First-principles data

monoclinic indium(II) selenide (C2/m), hydrogen interstitial by the study of a defect in HSE06 (with r²SCAN+rVV10's lattice and size correction) => depth of the defect donor level from the conduction band edge (HSE06 hybrid functional) 0.48 eV, HSE06 acceptor ionisation energy of the defect, measured from the top of the valence band 1.18 eV, HSE06-calculated depth ΔE of the deepest defect level from the closer of Ec and Ev 0.48 eV, HSE06 ΔE_form(H_i, q = +1) at the top of the valence band with the chemical potential taken from H2 gas 0.93 eV
Rh2As (Fm-3m), (100) surface by r²SCAN => electron work function 4.81 eV
trigonal Nb12LiC9O6 (P-31m) by r²SCAN => volumetric mass density 6.65 g cm⁻³, decomposition energy (negative if stable) 108 meV/atom, cohesive energy (E_coh) 7.15 eV atom⁻¹, Fermi-level density of states 0.13 per eV per atom
Cu16CdGa15Se16S15At (P1) by PBEsol => net magnetization 0.00 μB per atom